Calculated properties

We ran r2SCAN+D3(BJ) on HfSnSe₂Te₂ (space group C2/m) (under biaxial strain of +1% in the (100) plane) (remark: doubtful: it relaxed to a cell whose proportions differ from the given one's by over 8%) and found that its V/N is 29.9 A^3/atom.
When SrPtCu (space group P-6m2) is calculated with vdW-DF-C09, the heat of formation is -0.47 eV atom⁻¹.
We ran r2SCAN+D3(BJ) on TeICl (space group P1) (remark: doubtful) and found that its b-axis length is 6.700 Å.
When BiGaO₃ (space group Cm) (under 9 GPa) is calculated with DFT (LDA), the average high-frequency dielectric constant is 5.869 and the polarization-averaged long-wavelength refractive index is 2.423.
When NiSi2 (space group Fm-3m) (-0.75% biaxial strain in the (110) plane) is calculated with DFT-HSE06 (remark: without LO-TO splitting), the highest phonon wavenumber at q = 0 (without LO–TO splitting) is 345 cm⁻¹.
We ran HISS on MnPd₅ (space group P-62m) (remark: not the ground state) and found that its computed VBM–CBM gap is 0.00 eV.
When CaAuAl₄Ge₂ (space group R-3m) is calculated with PET-OMat-S (machine-learned potential), the bulk elastic modulus is 70 GPa.
We ran AM05 on Ba₂H₃Br (space group P-3m1) and found that its lowest zone-center optical phonon frequency (negative if imaginary) is 67.75 cm⁻¹, its average high-frequency dielectric constant is 4.463, its polarization-averaged long-wavelength refractive index is 2.113 and its refractive index difference n_e − n_o is -0.133.
When ordered Na₁.₅Li₀.₅SrSe₂ (space group Cm) is calculated with r2SCAN+rVV10, the V/N is 26.4 A^3/atom.
When GeSi3 (space group P2/m) (-1.5% biaxial strain in the (010) plane, other dimensions held) is calculated with optB88-vdW, the lowest zone-center optical phonon frequency (negative if imaginary) is 75.30 cm⁻¹.
We ran r2SCAN+D4 on AgCuZnSiTe₃Se (space group P1) and found that its heat of formation is -0.25 eV atom⁻¹.
When Mg₃Se₂Te (space group Imm2) is calculated with DFT-PBEsol, the heat of formation is -1.07 eV atom⁻¹.